Crystal & Case & Functional & Distance from Zn to its nearest bonded S neighbour [Å] & Longest Zn-S bond distance [Å] & Zn–N(ads) bond length [Å] \\
\hline
bare zinc-blende ZnS(110) & surface Zn atom (bonded to 3 S, and to N of the adsorbate; 0.2 Å below the adsorbate-free surface's top heavy atom) beside intact adsorbed pyridine, surface concentration Γ = 0.82 nm⁻² & r2SCAN+rVV10 & 2.30 & 2.34 & 2.07 \\